Calculated properties

Bi solute occupying a host-atom site in the Σ5 (210)/[001] symmetric tilt GB of fcc Al, 32-site bicrystal, 4.0 Å wide at its narrowest, GBs every 15 Å, one Bi atom per 0.18 nm² of GB, strained along the GB normal at 0 K with lateral lattice constants fixed, ε = 0 at the pristine bicrystal length, positive = tensile
functional: PBEsol
remark: a rearranged structure's, as it has already given way in part
stress along the loading direction at 18% strain: 6.4 GPa
stress along the loading direction at 18.75% strain: 6.7 GPa
stress along the loading direction at 19.5% strain: 4.6 GPa

anatase TiO$_{2}$, Pd$_\text{i}$
functional: DD-RSH-CAM
remark: a lower state may be missing; less sure for a partly filled d or f shell; this method missed its lab check
ε(+4/+2) − E$_{v}$: 1.73 eV
E$_{c}$ − ε(+4/+2): 2.93 eV
ε(+2/+1) − E$_{v}$: 3.55 eV
E$_{c}$ − ε(+2/+1): 1.11 eV
ε(+1/0) − E$_{v}$: 4.42 eV
E$_{c}$ − ε(+1/0): 0.24 eV

bare Ir(111), O atom (bonded to 2 O, and to Ir of the surface) of intact adsorbed O3, coverage 0.98 per nm²
functional: r2SCAN ΔSCF on r2SCAN+rVV10 geometries
remark: not checked against measurements; at best metastable, as a reacted form is lower
core-level O 1s binding-energy shift (relative to O bonded to 2 O in gaseous O3, after adding the adsorbate-free surface's work function): -8.96 eV
initial-state part of the O 1s shift (relative to O bonded to 2 O in gaseous O3, after adding the adsorbate-free surface's work function): -3.49 eV
final-state (screening) part of the O 1s shift (relative to O bonded to 2 O in gaseous O3, after adding the adsorbate-free surface's work function): -5.47 eV

amorphous In-Ga-Zn oxide (In:Ga:Zn = 1:3:2), O atom (bonded to 1 In, 1 Ga and 2 Zn; 2.58 Å from the defect) at interstitial H (charge -1; as H on metal; nearest metals Zn at 1.8 Å, In at 1.9 Å, Ga at 2.7 Å, In at 3.2 Å and Ga at 3.2 Å)
functional: HSE06 on r2SCAN geometries
remark: such values missed their lab check; a learned potential made the glass; usually not the lowest form at this charge
C_Q(¹⁷O): 1.52 MHz

otherwise H-terminated Si(110), band of the bend of SiH bonded to three Si (2 modes per cell) at the reacting site after the step SiH3* → SiH* + H2(g) (at two bonded surface atoms (Ge-SiH3 and Ge-H)), 1.3 nm² surface cell
functional: PBEsol
remark: the product may have lower forms
mean harmonic wavenumber weighted by IR intensity: 587 cm-1

fluorinated α-Al$_{2}$O$_{3}$ (0001) surface, bridging F density 15.3 nm⁻², following replacement of 1.5 O nm⁻² at 2 F per O, 1.37 nm² supercell
functional: r2SCAN+rVV10
remark: a rebuilt layer, which a real surface needn't reach
mean net atomic charge (Bader) before modification, surface Al that gains 1 added F neighbours: 2.60 e
final-state mean Bader charge of surface aluminum bonded to 1 added F: 2.61 e
avg. length of intact Al–F/Al–O back bonds, before modification, surface Al binding 1 added F: 1.887 angstrom
bond distance averaged over the intact back bonds from surface Al carrying 1 added F to its F and O neighbors, after modification: 1.872 angstrom

zinc-blende BP (space group F-43m), interstitial Si, neutral, 1e20 defects/cm³
functional: r2SCAN + T-matrix and Boltzmann transport
remark: this method missed its lab check
average rate of phonon scattering by defects at 1.5 THz from bond-stiffness changes alone: 0.11 ns⁻¹
average rate of phonon scattering by defects at 2 THz from bond-stiffness changes alone: 0.36 ns⁻¹
average rate of phonon scattering by defects at 3 THz from bond-stiffness changes alone: 2.4 ns⁻¹
average rate of phonon scattering by defects at 4 THz from bond-stiffness changes alone: 13 ns⁻¹
average rate of phonon scattering by defects at 6 THz from bond-stiffness changes alone: 160 ns⁻¹
average rate of phonon scattering by defects at 8 THz from bond-stiffness changes alone: 120 ns⁻¹

isolated neutral I–Au atom pair, lowest potential curve found, separated-atom asymptote set to zero
functional: scalar-relativistic CCSD(T)
remark: not checked against measurements
interatomic potential at 1.6 Å: 22.63 eV
interatomic potential at 1.8 Å: 7.440 eV
interatomic potential at 2 Å: 0.934 eV
interatomic potential at 2.2 Å: -1.650 eV
interatomic potential at 2.4 Å: -2.445 eV

gas-phase reaction SnH2F2 → SnHF2 + H
functional: r2SCAN-D4//PBE0-D3(BJ)
bond dissociation energy at 298 K (as an enthalpy): 290.7 kJ/mol

non-crystalline silicon oxycarbide containing 9 atom % C but no H (simulation cell Si$_{42}$C$_{10}$O$_{64}$), reaction Si-C + H2 → Si-H + H-C of one molecule with one Si-C bond, for cleavage of one typical Si–C bond of length 1.89 Å, Si center bound to 2 O and 2 C, departing C bound to 4 Si, angles at C of 84°, 103° and 112° to the bond
functional: r2SCAN on r2SCAN+rVV10 geometries
remark: the same calculation in r2SCAN+rVV10 missed its lab check on reaction energies; the glass is a bond-switching model
ΔE$_{rxn}$ (vs. free molecule + empty glass, negative = favourable): 0.76 eV

gas-phase dissociation AlMe3(SMe2) → AlMe2(SMe2) + CH3
functional: B2GP-PLYP-D3(BJ)//ωB97X-D3(BJ)
remark: not checked against measurements
bond cleavage energy at 0 K: 3.54 eV

SiHCl$_{2}$ on Si-terminated NiSi$_{2}$(111)
functional: rev-vdW-DF2
remark: this method missed its lab check
ΔE$_{form}$ with HCl, SiH$_{4}$ and H$_{2}$ gases as the energy reference: -2.42 eV

gaseous BMe(OiPr), name: isopropoxo(methyl)boron
functional: PBE0-D3(BJ)//ωB97X-D3(BJ)
remark: not checked against measurements
vertical ionization energy: 7.25 eV
adiabatic ionisation energy: 5.51 eV
EA_adiab: 0.01 eV
E(neutral) − E(anion) at the anion's equilibrium geometry: 0.29 eV

amorphous InGaZnO4, O atom (bonded to 1 In, 1 Ga and 2 Zn; 3.38 Å from the defect) at an O vacancy holding one H (charge -1; as H on metal; the missing O was bonded to 1 In, 1 Ga and 1 Zn; nearest metals In at 1.9 Å, Ga at 2.1 Å, Zn at 2.1 Å, Ga at 2.8 Å and Ga at 3.2 Å)
functional: LAK on r2SCAN geometries
remark: such values missed their lab check; a learned potential made the glass; it may ionize in a larger cell; metals trap two of the electrons, and in HSE06 such forms are almost never as stable as charge +1
C_Q(¹⁷O): -2.13 MHz

homogeneous gas-phase protolytic reaction between BCl$_{3}$ and CH$_{3}$OH producing BCl$_{2}$OCH$_{3}$ and HCl
functional: transition-state theory with Eckart tunneling on PBE0-D3(BJ)//ωB97X-D3(BJ)
remark: the same calculation in ωB97M-V missed its lab check on rates
log10 k$_{HPL}$ at 100 °C (k in cm³/molecule/s): -16.2
log10 k$_{HPL}$ at 200 °C (k in cm³/molecule/s): -15.7
log10 k$_{HPL}$ at 300 °C (k in cm³/molecule/s): -15.4
log10 k$_{HPL}$ at 400 °C (k in cm³/molecule/s): -15.1

unmodified silver (111), ordered monolayer of the phosphonic acid C8H19O3P (R-PO(OH)2 → RPO3H* + ½ H2, R = octyl), Γ = 4.63 molecules nm⁻², 1/cell
functional: optB88-vdW on rev-vdW-DF2 geometries
remark: not checked against measurements; noisy by about 0.05 eV
substrate workfunction (WF) before SAM deposition: 4.80 eV

amorphous Ga-Zn oxide (Ga:Zn = 5:1), Zn atom (bonded to 4 O; to 5 O without the defect; 3.80 Å from the defect) at an O vacancy holding one H (charge +1; as H on metal; the missing O was bonded to 3 Ga; nearest metals Ga at 1.8 Å, Ga at 2.0 Å, Ga at 2.0 Å, Zn at 3.2 Å and Ga at 3.4 Å)
functional: r2SCAN
remark: not checked against measurements; a learned potential made the glass; includes a lasting rearrangement of the glass; without the cell's charged background, about 0.2 eV higher per unit of positive charge; with the core hole its sign may differ
initial-state Zn 1s core-level binding energy shift relative to the Zn average in the defect-free film: -0.62 eV
initial-state chemical shift of the Zn 1s XPS binding energy from the same atom's defect-free value: -0.73 eV

gas-phase reaction WF6 + SiH3OH → W(OSiH3)F5 + HF, second reactant: a molecular model of a lone silanol, in its smallest model; surface modeled: silica
functional: ωB97X-D3(BJ)
d(W–O) of the new bond in the first product: 1.82 angstrom
W-O Mayer BO (bond formed, product 1): 1.25
partial atomic charge (Hirshfeld) on W in product 1: 0.96 e
newly formed H–F bond distance in product 2: 0.93 angstrom
Mayer bond order between the newly bonded H and F atoms in the second product: 0.97

amorphous HfO$_{2}$ with a surface fluorine density of 6.7 nm⁻², surface O atom (bonded to 3 Hf; 2.7 Å below the surface's top heavy atom; one of 12 alike)
functional: r2SCAN ΔSCF on r2SCAN+rVV10 geometries
remark: its lab check passed, but had no case like this; one small patch, and a learned potential made the glass; the surface is metastable, as it has a lower form
E$_{B}$(O 1s) (E$_{vac}$ = 0, calibrated to one experimental line): 535.73 eV
binding energy offset of the oxygen 1s photoemission peak from the substrate's own peak: 0.10 eV
initial-state contribution to the O 1s core-level shift relative to the substrate peak: 0.05 eV
core-hole screening contribution to the O 1s BE shift relative to the substrate signal: 0.05 eV

N vacancy in the near-interface region of Si$_{3}$N$_{4}$ on polar-face GaN, GaN (000$\bar{1}$) N-face against Si$_{3}$N$_{4}$, interface 2, 6.0 Å into GaN, site bonded to 4 Ga
functional: TASK
remark: one site in one model; the same calculation in HSE06 missed its lab check
defect transition level (+1/0) above E$_{V}$ of GaN: 2.63 eV
defect transition level (0/-1) above E$_{V}$ of GaN: 2.63 eV

the gas-phase reaction AlBr2Cl → AlBr2 + Cl
functional: a collision-limit estimate on r2SCAN-D4//PBE0-D3(BJ) with Lindemann falloff
remark: not checked against measurements
decadic logarithm of the maximum rate coefficient in s⁻¹ at 300 °C in 100 Pa of N$_{2}$: -28.4

the gas-phase dissociative electron attachment e⁻ + LaCl2(NMe2) → LaCl2⁻ + NMe2
functional: B2GP-PLYP-D3(BJ)//ωB97X-D3(BJ)
remark: not checked against measurements
0 K thermochemical limit for the reaction: 2.46 eV

H-transfer step from adsorbed CHC to the Mo(110) surface, CHC* → C2* + H*
functional: rev-vdW-DF2
remark: not checked against measurements
ΔE$_{rxn}$ (species adsorbed separately): -0.15 eV

amorphous InGaO_x (In/Ga = 1/5), In atom (bonded to 5 O and 1 H; to 6 O without the defect; 2.01 Å from the defect) at an O vacancy holding two H (charge 0; as two H on metals; the missing O was bonded to 1 In and 3 Ga; nearest metals Ga at 2.1 Å, Ga at 2.1 Å, In at 2.3 Å, Ga at 2.8 Å and In at 3.5 Å)
functional: r2SCAN
remark: not checked against measurements; a learned potential made the glass; with the core hole its sign may differ
initial-state In 1s core-level binding energy shift relative to the In average in the defect-free film: 0.11 eV
initial-state chemical shift of the In 1s XPS binding energy from the same atom's defect-free value: -0.09 eV